First-principles data

Experimentally, Ag (Fm-3m) has a mean surface energy of 1.14 J/m² (crystal-vapour). Calculations on a (111) slab of Ag (12.0 Å film) with BLYP yield a surface energy of 0.5 J/m2.